DFT results

Within PBEsol, In2GaAl2As5 [I-4m2] is found to have a hole effective mass m_h* harmonically averaged over directions of 0.096 m_e, a shear modulus (VRH average) of 33.73 GPa, a Hill-averaged Young's modulus of 86.17 GPa, an elastic constant C11 of 117.1 GPa and an elastic constant C12 of 27.49 GPa.
Within r2SCAN, CdI3 [No. 5] (+2.4% (100) biaxial strain, out-of-plane dimension fixed) (remark: doubtful) is found to have a CBM effective mass of 1.32 m_e.
NaLiZnO2 [No. 156] (uniaxial strain ∥ [0001]: -2.4%) was studied in r2SCAN, where its calculated band gap E_g equals 2.36 eV.
Within WC, inverse Heusler Mn2CoGe [F-43m] (-2.25% biaxial strain in the (001) plane) is found to have a calculated band gap E_g of 0.00 eV.
ordered Ba0.5Sr0.5Cl2 [No. 123] was studied in HSE06, where its unit-cell edge length a equals 5.068 Å, its unit-cell edge length c equals 7.206 Å, its density equals 3.290 g/cm³, its mean distance to the closest neighbouring atom equals 3.082 Å, its minimum first-shell coordination distance d_min of Ba equals 3.151 Å and its longest Ba–neighbour distance in the first coordination sphere equals 3.151 Å.
Within MACE-MPA-0 (machine-learned potential), VMnGaC [No. 186] is found to have a bulk elastic modulus of 170 GPa.
La2Ir3RhGe4 [No. 115] (pressure: 10 GPa) was studied in PBEsol, where its reflectance at 589 nm equals 51.56 %, its optical constant n at 589 nm equals 2.744, its extinction coefficient at 589 nm equals 2.940, its optical constant n at 193 nm equals 2.208 and its extinction coefficient at 193 nm equals 1.963.
Within r2SCAN, TaIr6Ni2 [No. 12] is found to have an E_form of -0.24 eV atom⁻¹.
BaSiAs2O8 [C2/m] was studied in PBEsol, where its E_form equals -2.05 eV atom⁻¹.
Within PBEsol+DMFT, MnRu2In3 [No. 123] (cell parameters taken from MnCo2In3) is found to have a largest paramagnetic-state d-shell local moment at long times of 2.942 Bohr magnetons and a maximum short-time (τ = 0) d-shell moment of 3.226 Bohr magnetons.
Within PBEsol, Co3PtCu3 [No. 44] is found to have a DOS within ~0.2 eV of E_F of 1.005 states/eV per atom, a near-E_F spin polarization of -66.69 % and a highest spin moment of any atom of 1.622 Bohr magnetons.
CsLuCdSe3 [No. 63] (cell parameters taken from CsLuCdTe3) was studied in HSE06@PBE, where its calculated direct band gap equals 2.677 eV.